According to DFT-r2SCAN, Ta3NbMn2 in Fmm2 has an average bond length from Ta to its 15 closest atoms of 3.010 Å.